First-principles data

According to r2SCAN ΔSCF, an In atom (neighbours O at 1.99, 2.12 and 2.20 Å; H at 1.81 Å; nearest metal Ga at 3.17 Å; 1.81 Å from the defect) at an O vacancy holding one H (charge +1; as H on metal; the missing O was bonded to 3 In and 1 Zn; nearest metals In at 2.1 Å, In at 2.3 Å, In at 2.4 Å, Zn at 2.4 Å and Zn at 3.0 Å) in amorphous-phase InGaZnO₄ (remark: not checked against measurements; a learned potential made the glass; without the cell's charged background, about 0.2 eV higher per unit of positive charge) has a XPS chemical shift ΔEb of the In 3d level relative to its mean in the defect-free film of 0.11 eV.
According to hybrid DFT (HSE06), a substitutional Cr impurity at the Si site in α-quartz SiO₂ in P3₂21, no. 154 (charge 0, spin 1, about C2 symmetry, nucleus: Si with 4 O at 1.61 to 1.62 Å, 3.13 Å from the atom with the most spin, mean of 2 alike, the higher in isotropic coupling's size of 2 such) (remark: the isotropic part lacks core polarization) has a smallest-magnitude principal value of the ²⁹Si hyperfine tensor of -3.72 MHz, an intermediate-magnitude principal value of the ²⁹Si hyperfine tensor of -4.34 MHz and a largest-magnitude principal value of the ²⁹Si hyperfine tensor of -6.43 MHz.